HfPtGe2 (space group Pmn21) | PET-OMAD-S (machine-learned potential) | formation energy: -0.54 eV per atom
In5P4As (space group Imm2) | MACE-MPA-0+D3(BJ) (machine-learned potential) | formation energy: -0.18 eV per atom
orthorhombic lanthanum gold copper selenide La2AuCuSe4 (space group Pma2) | BLYP (remark: doubtful: it includes the strain energy of another functional's geometry) | formation energy: -1.27 eV per atom
hexagonal aluminum vanadium carbide AlVC2 (space group P63mc) | PBEsol | formation energy: 0.19 eV per atom
hexagonal ordered Hg0.5Zn0.5S (space group P63mc) | r2SCAN | formation energy: -0.57 eV per atom
orthorhombic RbKBa5Sr intermetallic (space group Amm2) | r2SCAN | formation energy: 0.12 eV per atom
rhombohedral yttrium scandium nitride Y3Sc4N7 (space group R3m) | PBEsol | formation energy: -1.92 eV per atom
LiAg2Cu2Cl5 (space group Cm) | PBEsol | formation energy: -0.68 eV per atom
monoclinic Mg5Al3 intermetallic (space group C2) | PET-MAD-S 1.6 (machine-learned potential) | formation energy: 0.03 eV per atom
zinc-blende tin carbide (space group F-43m) | SevenNet-l3i5+D3(BJ) (machine-learned potential) | formation energy: 0.70 eV per atom
triclinic TiMoWSnS8 (space group P-1) | r²SCAN+rVV10 (remark: doubtful: it includes the strain energy of another functional's geometry) | formation energy: -0.84 eV per atom
trigonal AlB2P2As (space group P3m1) | PBE | formation energy: -0.15 eV per atom